Within HSE03, the (100) facet of CoFeSi2 [P21] (4.4-Å-thick slab) is found to have a magnetic moment per atom of 0.67 μB per atom. Al2CuCo [P4/mmm] was studied in LDA, where its magnetic moment per atom equals 0.00 μB per atom. The (001) facet of ZnMnTe2 [Pnnm] (4.2-Å-thick slab) was studied in LDA, where its magnetic moment per atom equals 1.19 μB per atom. In the lab, CoFe (Pm-3m) shows a saturation moment per atom of 2.5 μB (0 K). CsCl-type CoFe was studied in PBEsol, where its magnetic moment per atom equals 2.25 μB per atom. A two-dimensional (2D) nanosheet of FeCuCl4 [C2/m] (layer number N = 1) was studied in rev-vdW-DF2, where its magnetic moment per atom equals 0.83 μB per atom. Within PBE, the (100) facet of CoCu2O3 [Pmmn] (3.8-Å-thick slab) (remark: not the ground state) is found to have a magnetic moment per atom of 0.50 μB per atom. A slab model of the (110) surface of FeTiSb (thickness of about 8 Å, with substitution of the outermost Ti by Zn) was studied in LDA, where its magnetic moment per atom equals 0.11 μB per atom. The (110) facet of SnZnNiFe [P4mm] (8.6-Å-thick slab) was studied in WC, where its magnetic moment per atom equals 0.68 μB per atom. Within PBEsol, VHfS4 [Pc] is found to have a magnetic moment per atom of 0.17 μB per atom. The (001) facet of iron monoboride [Cmcm] (8.8-Å-thick slab) was studied in PBE, where its magnetic moment per atom equals 0.73 μB per atom. Within PBEsol, a slab model of the (100) surface of Ag3Ni2 (thickness of about 8 Å, with substitution of the outermost Ag by Cu) is found to have a magnetic moment per atom of 0.04 μB per atom. Within PBE, the (110) facet of PtCo2Fe [Pmmm] (4.2-Å-thick slab) is found to have a magnetic moment per atom of 1.70 μB per atom. Measurements on Co (Fm-3m) find a saturation moment per atom of 1.7 μB (fcc, approximate value). Within r2SCAN+rVV10, beta-cobalt metal is found to have a magnetic moment per atom of 1.80 μB per atom. Within HSE06, TaNbTiVO8 [Cm] is found to have a magnetic moment per atom of 0.22 μB per atom. Cu4MnCdSn2S8 [Amm2] was studied in PBE, where its magnetic moment per atom equals 0.31 μB per atom. Within PBEsol, the (110) facet of Cu2Ni2Co [I4/mmm] (7.0-Å-thick slab) is found to have a magnetic moment per atom of 0.57 μB per atom.